Calculated properties

[HSE06] N_O near the a-HfO2/a-InGa3Zn2O8 interface, 0.6 Å into the a-InGa3Zn2O8 from interface 1 (remark: one site in one model; the glass itself may hold the carrier; includes a wider rearrangement of the stack; this method missed its lab check): (+3/+2) charge transition level above the VBM of amorphous InGa3Zn2O8 = 2.46 eV, (+2/+1) charge transition level above the VBM of amorphous InGa3Zn2O8 = 2.74 eV, (+1/-1) charge transition level above the VBM of amorphous InGa3Zn2O8 = 2.75 eV
[TASK on r²SCAN geometries] heavily carbon-doped BP (F-43m, 1.3×10²¹ dopant atoms/cm³ on 3.12% of the boron sites), periodically repeated neutral dopants, lattice constants fixed at the undoped r2SCAN values, no SOC (remark: not checked against measurements; the mass is rough, as the band is strongly mixed): Fermi velocity relative to that of the undoped band, corrected for supercell zone folding = 0.95
[LC-ωPBE-D3(BJ)/SMD//B3LYP-D4] Si–Si bond scission by HF2⁻ in water for the silicon model cluster Si(SiH3)F2–SiH3, 2 extra explicit H2O, [etchant] = 1 M, associative pathway (remark: this method missed its lab check): overall free-energy barrier ΔG‡ (25 °C, largest climb from the reactants or any earlier minimum) = 77.6 kJ/mol, log10 of the pseudo-first-order Eyring rate constant per bond in s⁻¹ at 25 °C and 1 mol/L etchant = -0.8
[HSE06 on r²SCAN geometries] amorphous In-Ga oxide (In:Ga = 1:2), O atom (bonded to 1 In and 2 Ga; 3.48 Å from the defect) at an O vacancy (charge +2; the missing O was bonded to 2 In and 1 Ga; nearest metals Ga at 2.0 Å, In at 2.1 Å, In at 2.5 Å, In at 3.0 Å and In at 3.2 Å) (remark: such values missed their lab check; a learned potential made the glass): ¹⁷O quadrupolar coupling constant C_Q = 6.51 MHz
[PBE0-D3(BJ) on r²SCAN+rVV10 geometries] LaAlO3 in non-crystalline form, one N2 molecule, one amorphous cell, at the diffusion path's bottleneck, nearest atom 1.47 Å from its center in the gas-free matrix, minimum penetrant–matrix distance N–O 2.46 Å (remark: not checked against measurements; a learned potential made the glass; bonds of the glass change; the gas only turns or shifts at the saddle; one of the path's saddles is unconfirmed, so the barrier may be too low; a lower path may be missing): energy barrier for permeation from the gas phase to the highest saddle point on the most favourable path through the glass = 3.17 eV, diffusion barrier (highest point on the lowest-barrier path through the glass, relative to the lowest-energy site) = 2.55 eV
[r²SCAN ΔSCF on r²SCAN+rVV10 geometries] hydroxylated (-111) face of monoclinic-phase HfO2 bearing 2.3 terminal and 2.3 bridging OH groups per square nanometer, surface O atom (bonded to 3 Hf, and to Si of the adsorbate; 1.4 Å below the adsorbate-free surface's top heavy atom) beside intact adsorbed SiH2(NMe2)2, θ = 0.76 nm⁻² (remark: its lab check passed, but had no case like this; a bond of the surface opens): O 1s core ionization energy (relative to the vacuum level of the surface with no adsorbate, calibrated using one experimental peak) = 536.02 eV, O 1s binding energy shift relative to the substrate peak = 0.81 eV, initial-state part of BE(O 1s) − BE(substrate O 1s) = 0.48 eV, final-state relaxation term in BE(O 1s) − BE(substrate O 1s) = 0.33 eV
[HSE06-D3(BJ)//r²SCAN+rVV10] CuCl2 surface with (001) orientation, reaction Cu* + 2 Cl* + iPrOH(g) → Cu vacancy + CuCl(OiPr)(g) + HCl(g) at a top Cu atom (originally bonded to 4 Cl), 1.67 nm² surface cell (remark: r2SCAN+rVV10 missed its lab check on which materials etch; a lower magnetic state may exist; its electronic state is in doubt): ΔE_rxn per atom removed (overall reaction) = 4.31 eV
[r²SCAN] amorphous In-Ga-Zn-O (In:Ga:Zn = 3:1:1), O atom (bonded to 2 In and 1 Zn; to 3 In and 1 Zn without the defect; 2.85 Å from the defect) at an O vacancy holding one H (charge -1; as H on metal; the missing O was bonded to 3 In and 1 Ga; nearest metals Ga at 1.6 Å, In at 1.8 Å, In at 2.3 Å, In at 2.7 Å and In at 3.4 Å) (remark: not checked against measurements; a learned potential made the glass; metals trap two of the electrons, and in HSE06 such forms are almost never as stable as charge +1; without the cell's charged background, about 0.2 eV higher per unit of positive charge; with the core hole its sign may differ): O 1s binding energy shift in the initial-state approximation, relative to the O mean in the pristine film = -0.47 eV, O 1s binding energy shift in the initial-state approximation, relative to the same atom without the defect = -0.16 eV
[RPBE//rev-vdW-DF2] Al(N(CH3)2)2 adsorbed on Al-terminated NiAl(100) (remark: the same calculation in rev-vdW-DF2 missed its lab check): formation energy (reference phases: Al(s), CH4(g), NH3(g), H2(g)) = 3.01 eV
[B3LYP-D4/C-PCM with no outer waters] [Cd(C2H3N3)2(H2O)4]²⁺ dissolved in water, octahedral, singlet, ligand bound by 2 ring N, protonated at ring N ×2; ligand, in any protonation state: 1,2,4-triazole: shortest bond length from Cd to the ligand's ring N = 2.281 Å, longest bond length from Cd to the ligand's ring N = 2.309 Å, shortest Cd–OH2 bond length = 2.368 Å, longest Cd–OH2 bond length = 2.416 Å
[rev-vdW-DF2] clean Rh(111) surface, band of the in-plane vibration of H bonded to three Rh (mixed with the up-and-down vibration of H bonded to three Rh; the higher in wavenumber of 2 such; one mode per cell) at the reacting site after the step SiH2Cl* → SiH2* + Cl* (earlier: SiH2Cl2 dissociates at its bond to Cl), cell area 1.0 nm² (remark: not checked against measurements; the product may have lower forms): infrared intensity per cell for polarization perpendicular to the surface = 0.4 km/mol
[r²SCAN on HSE06 geometries] wurtzite AlN in P6_3mc, hexagonal, vacancy–Hf complex (V_{Al}–Hf_{Al}), charge -1, spin 1/2, about C1 symmetry, nucleus: Al with 4 N at 1.88 to 1.90 Å, 4.6 Å from the atom with the most spin (remark: the isotropic part lacks core polarization): a_iso(²⁷Al) = 6.30 MHz, ²⁷Al dipolar hyperfine coupling b (A_∥ = a_iso + 2b) = 1.17 MHz
[RPBE//rev-vdW-DF2] the reaction Mo(C6H6)2* → Mo(cyclo[CCHCHCHCHCH])(C6H6)* + H* on Si-terminated Mo5Si3(110): forward barrier E_a,fwd, referenced to the adsorbed reactant = 1.42 eV, transition-state energy relative to the gas-phase reactant = 1.26 eV
[PBE0-D3(BJ)//ωB97X-D3(BJ)] the gas-phase protolysis Ti(NH2)2Br2 + NH3 → Ti(NH2)3Br + HBr (remark: the same calculation in ωB97M-V missed its lab check on activation energies; the saddle lies below the separated products): activation enthalpy at 298 K relative to the separated reactants on the singlet surface = 42.2 kJ/mol
[DLPNO-CCSD(T)/CBS//B3LYP-D4 plus ωB97M-V/SMD solvation with no outer waters] the aqueous equilibrium [Bi(NO3)(H2O)7]²⁺ + NO3⁻ ⇌ [Bi(NO3)2(H2O)4]⁺ + 3 H2O, ligand, in any protonation state: nitrate (remark: the same calculation in ωB97M-V/SMD missed its lab check; the method's mean absolute error on like measurements is 9.5 log units): log10 of the stability constant at 25 °C = 6.0
[r²SCAN+rVV10] bare β-Ga2O3(010), surface Ga atom (bonded to 5 O; 1.7 Å below the adsorbate-free surface's top heavy atom) beside reacted ZnEt2 (split into C2H5Zn (on Ga and O) and C2H5 (on Ga)), coverage 0.73 per nm² (remark: the surface is metastable, as it has a lower form; other products may be lower): minimum Ga–O bond length = 1.83 Å, longest Ga-O bond distance = 2.14 Å